compound  space group  case  functional  remark  result
rhombohedral TiMoN  R3m  -  PBE  -  heat of formation -0.78 eV/atom
Hf3Ta3BC5  Cm  +1.6% biaxial strain in the (001) plane, other dimensions held  PBE  -  electronic density of states near the Fermi level (within about 0.4 eV) 0.269 states/eV per atom
half-Heusler LuNiBi  F-43m  -  r²SCAN  -  V/N 21.4 Å³/atom
monoclinic Mn3Ga  P2_1/m  +1% (010) biaxial strain, out-of-plane dimension fixed  SevenNet-l3i5 (machine-learned potential)  doubtful  E_strain 2.110 meV/atom; direction-averaged in-plane stress σ_ip (positive for tension) 2.685 GPa